Computed values

compound; space group; system; method; result
MnFe2Ga3; P4/mmm; (102) surface; r2SCAN; surface energy γ 1.28 J m⁻²
Zr₅Te₄; I4/m, no. 87; -; r2SCAN; "D_calc 7.01 g/cc; energy relative to competing phases -21 meV/atom; cohesive energy of the solid 5.13 eV per atom; D(E_F) 0.62 per eV per atom"
Ca₇Bi₃N₂; Cmmm, no. 65; -; r2SCAN; magnetic moment 0.00 μB per atom
SmCrGeO₅; Pbam, no. 55; -; r²SCAN+U; bulk modulus B_0 188 GPa
Cu3Au-type Mg₃In(100) slab; -; -; r2SCAN; surface energy γ 0.80 J m⁻²
InAsTe₃(010) slab; Cmc2₁, no. 36; -; r²SCAN+rVV10; "semi-local DFT electron affinity (EA) 4.77 eV; VBM depth below vacuum (semi-local functional) 5.20 eV"
SrPtIn2; Cmcm; neutral In vacancy, In-rich; r2SCAN; formation energy E_f 1.57 eV
CuMg₂InS₄; I4̄2m, no. 121; -; r²SCAN+rVV10; atomic volume 21.7 A^3/atom